At the DFT-r2SCAN level, Ga2Al5Bi7 (R3m) shows a density ρ of 6.406 g/cm3, an average nearest-neighbor distance of 2.753 Å, a lattice parameter a of 4.503 Å, a c of 76.94 Å and a Bi-site bond length averaged over the 4 nearest neighbours of 2.754 Å.
At the DFT-PBEsol level, Mo3Te2S2 (C2/m) shows a density ρ of 7.516 g/cm3, an average nearest-neighbor distance of 2.454 Å, a lattice parameter a of 13.91 Å, a unit cell dimension b of 3.319 Å, a c of 6.449 Å and a β (conventional cell) of 115.7 °.
At the DFT-r2SCAN level, V2GaS4 (Fd-3m) (remark: not the ground state) shows a density ρ of 3.861 g/cm3, an average nearest-neighbor distance of 2.349 Å, a lattice parameter a of 10.10 Å and a V-site bond length averaged over the 6 nearest neighbours of 2.460 Å.
According to DFT-r2SCAN, Cu3Pb3Se5Te (P3m1) has a density ρ of 8.010 g/cm3, an average nearest-neighbor distance of 2.765 Å, a lattice parameter a of 3.997 Å, a c of 20.00 Å and a Cu-site bond length averaged over the 6 nearest neighbours of 2.674 Å.
At the r²SCAN+rVV10 level, Pb2SSe (P4mm) shows a density ρ of 7.860 g/cm3, an average nearest-neighbor distance of 2.963 Å, a lattice parameter a of 4.273 Å, a c of 6.079 Å and a Pb-site bond length averaged over the 3 nearest neighbours of 3.003 Å.
According to DFT-r2SCAN, Ti4FeC2N3 (R3m) has a density ρ of 5.534 g/cm3, an average nearest-neighbor distance of 2.092 Å, a lattice parameter a of 3.024 Å, a c of 35.61 Å and a Fe-site bond length averaged over the 6 nearest neighbours of 2.031 Å.
At the r²SCAN+D3(BJ) level, Nb2ReTe6 (C2/m) shows a density ρ of 7.953 g/cm3, an average nearest-neighbor distance of 2.715 Å, a lattice parameter a of 17.46 Å, a unit cell dimension b of 3.590 Å, a c of 8.221 Å and a β (conventional cell) of 112.8 °.
At the DFT-r2SCAN level, LiYbSn (P-6m2) shows a density ρ of 6.893 g/cm3, an average nearest-neighbor distance of 2.942 Å, a lattice parameter a of 4.844 Å, a c of 10.62 Å and a Sn-site bond length averaged over the 3 nearest neighbours of 2.830 Å.
According to DFT-PBEsol, Y2Co5As2 (P4/mmm) has a density ρ of 7.899 g/cm3, an average nearest-neighbor distance of 2.425 Å, a lattice parameter a of 3.949 Å, a c of 8.390 Å and an As-site bond length averaged over the 4 nearest neighbours of 2.225 Å.
According to DFT-PBEsol, NbV2CrN4 (Cmmm) has a density ρ of 6.964 g/cm3, an average nearest-neighbor distance of 2.053 Å, a lattice parameter a of 5.834 Å, a unit cell dimension b of 8.346 Å, a c of 2.966 Å and a Nb-site bond length averaged over the 6 nearest neighbours of 2.142 Å.
According to DFT-r2SCAN, Hf3Ta2RuN6 (P3m1) has a density ρ of 13.40 g/cm3, an average nearest-neighbor distance of 2.160 Å, a lattice parameter a of 3.071 Å, a c of 16.43 Å and a Ru-site bond length averaged over the 6 nearest neighbours of 2.308 Å.
According to DFT-r2SCAN, Pb2Cd2SnSe5 (R3m) (R3m configuration, 25% heteroatomic pairs) has a density ρ of 7.267 g/cm3 and an average nearest-neighbor distance of 2.936 Å.
According to DFT-HSE06, Cd4Te3S (Amm2) has a density ρ of 5.224 g/cm3, an average nearest-neighbor distance of 2.705 Å, a lattice parameter a of 4.538 Å, a unit cell dimension b of 11.20 Å, a c of 10.81 Å and a Cd-site bond length averaged over the 4 nearest neighbours of 2.777 Å.
At the DFT-r2SCAN level, δ′-niobium(III) nitride (P6_3/mmc) (at 1.5 GPa, starting from the NiAs-type structure) shows a density ρ of 8.230 g/cm3, an average nearest-neighbor distance of 2.231 Å and a d_min(Nb–any atom) of 2.231 Å. In experiments on NbN (hexagonal) at ambient pressure, the density is 8.43 g/cm³.
According to DFT-r2SCAN, Ga3Al2N2P3 (Cm) has a density ρ of 3.972 g/cm3, an average nearest-neighbor distance of 2.076 Å, a lattice parameter a of 18.62 Å, a unit cell dimension b of 3.565 Å, a c of 5.018 Å and a β (conventional cell) of 105.5 °.
According to DFT-PBEsol, Re3Fe2Co3 (Pm) has a density ρ of 14.62 g/cm3, an average nearest-neighbor distance of 2.479 Å, a lattice parameter a of 2.625 Å, a unit cell dimension b of 4.145 Å, a c of 8.840 Å and a β (conventional cell) of 90.01 °.
According to DFT-HSE06, CaAl2ZrO6 (R3) has a density ρ of 4.601 g/cm3, an average nearest-neighbor distance of 1.937 Å, a lattice parameter a of 5.181 Å, a c of 13.10 Å and an Al-site bond length averaged over the 6 nearest neighbours of 1.916 Å.
According to DFT-r2SCAN, Ni4Cd3Al (I4/mmm) has a density ρ of 8.897 g/cm3, an average nearest-neighbor distance of 2.595 Å, a lattice parameter a of 4.185 Å, a c of 12.77 Å and a Ni-site bond length averaged over the 13 nearest neighbours of 2.758 Å.
According to DFT-PBEsol, Ti3TaCo4Si4 (Pmm2) has a density ρ of 7.325 g/cm3, an average nearest-neighbor distance of 2.495 Å, a lattice parameter a of 3.350 Å, a unit cell dimension b of 3.738 Å, a c of 12.18 Å and a Si-site bond length averaged over the 12 nearest neighbours of 2.662 Å.
At the DFT-r2SCAN level, ZnSnAs2 (zinc tin diarsenide) (Amm2) shows a density ρ of 5.460 g/cm3, an average nearest-neighbor distance of 2.504 Å, a lattice parameter a of 8.340 Å, a unit cell dimension b of 8.326 Å and a c of 11.70 Å. As measured, ZnSnAs2 (I-42d) has a density of 5.53 g/cm³ (298 K, pycnometry).
According to DFT-r2SCAN, Ba4PtTeI2 (P2/m) has a density ρ of 5.451 g/cm3, an average nearest-neighbor distance of 3.291 Å, a lattice parameter a of 8.574 Å, a unit cell dimension b of 4.750 Å, a c of 8.797 Å and a β (conventional cell) of 106.8 °.
According to DFT-PBEsol, MgZn3SeTe3 (P3m1) has a density ρ of 5.098 g/cm3, an average nearest-neighbor distance of 2.583 Å, a lattice parameter a of 4.258 Å, a c of 14.15 Å and a Zn-site bond length averaged over the 4 nearest neighbours of 2.592 Å.
According to DFT-PBEsol, BaTiTe3 (P3m1) has a density ρ of 5.828 g/cm3, an average nearest-neighbor distance of 2.930 Å, a lattice parameter a of 4.847 Å, a c of 7.954 Å and an average distance from the Te site to the atoms in its nearest-neighbour shell of 3.113 Å.
According to r²SCAN+D3(BJ), As (arsenic) (R-3m) has a density ρ of 4.287 g/cm3, an average nearest-neighbor distance of 2.438 Å, a lattice parameter a of 8.466 Å, a c of 11.22 Å and an As-site bond length averaged over the 3 nearest neighbours of 2.438 Å. Experimentally, As (metallic (trigonal), R-3m) has a density of 5.75 g/cm³.